DFT (PBEsol) gives LuNi4Au intermetallic (F-43m) (remark: without LO-TO splitting) a highest optical phonon frequency at Γ of 341 1/cm. PET-MAD-S 1.6 (machine-learned potential) predicts that BaSrCdMoO6 (F-43m) (cell parameters taken from BaSrZnMoO6) (remark: without LO-TO splitting) has a highest optical phonon frequency at Γ of 932 1/cm. DFT (r2SCAN) predicts that TlCdRhCl6 (thallium cadmium rhodium chloride) (P312) (-0.5% equibiaxial strain in (10-10)) (remark: without LO-TO splitting) has a highest optical phonon frequency at Γ of 309 1/cm. PET-OMAD-S (machine-learned potential) gives Mo2C (molybdenum carbide) (R-3m) (remark: without LO-TO splitting) a highest optical phonon frequency at Γ of 671 1/cm. DFT (PBEsol) gives Sn4SSeTe2 (R3m) (remark: without LO-TO splitting) a highest optical phonon frequency at Γ of 190 1/cm. DFT (PBEsol) predicts that AgZnSbO4 (I-4) (remark: without LO-TO splitting) has a highest optical phonon frequency at Γ of 706 1/cm. PET-MAD-S 1.6 (machine-learned potential) predicts that LaScGa2 (P4/mmm) (remark: without LO-TO splitting) has a highest optical phonon frequency at Γ of 188 1/cm. DFT (PBEsol) gives In3Al3P5Bi (P3m1) (remark: without LO-TO splitting) a highest optical phonon frequency at Γ of 430 1/cm. PET-OMAD-S+D3(BJ) (machine-learned potential) predicts that CsYSe2 (cesium yttrium selenide) (P-3m1) (remark: without LO-TO splitting) has a highest optical phonon frequency at Γ of 214 1/cm. DFT (PBEsol) gives V2CuC (vanadium copper carbide) (R-3m) (remark: without LO-TO splitting) a highest optical phonon frequency at Γ of 742 1/cm. PET-OMAD-S (machine-learned potential) gives Nb3Mo4 intermetallic (R-3m) (remark: without LO-TO splitting) a highest optical phonon frequency at Γ of 238 1/cm. DFT (PBEsol) gives Al2S3 (aluminum sulfide) (R-3) (remark: without LO-TO splitting) a highest optical phonon frequency at Γ of 453 1/cm. HSE12 gives PdAuIn2 intermetallic (P4/mmm) (at 10 gigapascals) (remark: without LO-TO splitting) a highest optical phonon frequency at Γ of 175 1/cm. DFT (PBEsol) predicts that BeZn4S4Se (R3m) (remark: without LO-TO splitting) has a highest optical phonon frequency at Γ of 582 1/cm. DFT (PBEsol) gives GaAlAs2 (Cm) (remark: without LO-TO splitting) a highest optical phonon frequency at Γ of 364 1/cm. DFT (r2SCAN) predicts that Ca3Al2Te6 (R3) (remark: without LO-TO splitting) has a highest optical phonon frequency at Γ of 332 1/cm. PET-OMat-S (machine-learned potential) predicts that MnFeF6 (manganese iron fluoride) (R-3) (remark: not the ground state; without LO-TO splitting) has a highest optical phonon frequency at Γ of 574 1/cm. DFT (PBEsol) gives Cr2N (chromium nitride) (P63/mmc) (remark: without LO-TO splitting) a highest optical phonon frequency at Γ of 630 1/cm. PET-MAD-S 1.6 (machine-learned potential) gives Rb2KI3 (P-3m1) (remark: without LO-TO splitting) a highest optical phonon frequency at Γ of 118 1/cm. hybrid DFT (HSE06) gives RbCrF6 (rubidium chromium fluoride) (R-3) (-3.6% equibiaxial strain in (0001)) (remark: without LO-TO splitting) a highest optical phonon frequency at Γ of 686 1/cm. SevenNet-0 (machine-learned potential) predicts that HfZr3Pd2 intermetallic (P4mm) (remark: without LO-TO splitting) has a highest optical phonon frequency at Γ of 203 1/cm. SevenNet-l3i5 (machine-learned potential) gives Rb2CdI3Cl (Immm) (remark: without LO-TO splitting) a highest optical phonon frequency at Γ of 167 1/cm. SevenNet-0 (machine-learned potential) predicts that LuWF6 (lutetium tungsten fluoride) (Fm-3m) (remark: without LO-TO splitting) has a highest optical phonon frequency at Γ of 631 1/cm. DFT (PBEsol) predicts that In4Al4PAs7 (R3m) (remark: without LO-TO splitting) has a highest optical phonon frequency at Γ of 428 1/cm. SevenNet-l3i5 (machine-learned potential) gives HfPdNiAl (F-43m) (remark: without LO-TO splitting) a highest optical phonon frequency at Γ of 243 1/cm. DFT (PBEsol) predicts that Nb2Pt3 (I4/mmm) (remark: without LO-TO splitting) has a highest optical phonon frequency at Γ of 241 1/cm. PET-OMat-S (machine-learned potential) gives VCu intermetallic (P4/mmm) (remark: without LO-TO splitting) a highest optical phonon frequency at Γ of 264 1/cm. PET-OMat-S (machine-learned potential) gives InAsS4 (I-4) (remark: without LO-TO splitting) a highest optical phonon frequency at Γ of 391 1/cm. SevenNet-l3i5 (machine-learned potential) gives La2InGa3Al4 intermetallic (Amm2) (remark: without LO-TO splitting) a highest optical phonon frequency at Γ of 271 1/cm. PET-OMat-S (machine-learned potential) gives 1T-PtTe2 (remark: without LO-TO splitting) a highest optical phonon frequency at Γ of 170 1/cm. rVV10 predicts that TlF (thallium fluoride) (P4/nmm) (at 0.5 gigapascals) (remark: without LO-TO splitting) has a highest optical phonon frequency at Γ of 201 1/cm. PET-OMat-S (machine-learned potential) predicts that Ti4IrCu (P4/mmm) (remark: without LO-TO splitting) has a highest optical phonon frequency at Γ of 338 1/cm.